tetragonal BaNi2Sn2 (#129)
functional: DFT (r2SCAN)
reflectance dip wavelength: 400 nm
R_min at the reflectivity dip: 31 %

tetragonal MnFe3Co4 (#123)
functional: DFT (r2SCAN)
reflectance dip wavelength: 520 nm
R_min at the reflectivity dip: 53 %